Calculated properties

Q: What does transition-state theory on r²SCAN+rVV10 give for the reaction CF3C2H4SH → C3H4F3S* + H* (by S-H scission, opening one of the surface's Si-O bonds) on methylated amorphous SiO2 (a model of SiOCH), with 2.8 Si-CH3 and 1.4 OH per nm² (1.45 nm² cell, gas at 10 Pa) (remark: this method missed its lab check on sticking probabilities; one patch of a glass that a learned potential made; the slab may have a lower form; with estimated vibrations)?
A: The log10 of the prefactor of the reaction from the adsorbed state in s⁻¹ at 250 °C is 11.7 and the log10 of the first-order rate constant for reaction of the adsorbed species, in s⁻¹, at 250 °C is -1.6.

Task: estimate the B2GP-PLYP-D3(BJ)//ωB97X-D3(BJ) result for gaseous Si2H5Cl (name: chlorodisilane) (remark: not checked against measurements).
Answer: anion vertical detachment energy 1.65 eV

Task: estimate the transition-state theory on RPBE with PBEsol's prefactor result for an individual Al atom on the (111) surface of Pd (remark: the same calculation in r2SCAN+rVV10 missed its lab check on barriers; the slab's magnetism may be an artefact; only a scale, as the barrier is under 3 kT).
Answer: single-path hopping rate in the most favorable direction at 400 °C 3e+11 s⁻¹

Q: What does HSE06 on r²SCAN geometries give for an O atom (bonded to 2 In and 1 Ga; 3.09 Å from the defect) at an O vacancy holding one H (charge -1; as H on metal; the missing O was bonded to 2 In and 1 Zn; nearest metals In at 1.9 Å, In at 2.0 Å, In at 2.6 Å, Ga at 3.2 Å and Ga at 3.3 Å) in a-InGaZnO4 (cooling rate 270 K/ps) (remark: such values missed their lab check; a learned potential made the glass; metals trap two of the electrons, and in HSE06 such forms are almost never as stable as charge +1; includes a lasting rearrangement of the glass)?
A: The ¹⁷O quadrupolar coupling constant C_Q is 5.14 MHz.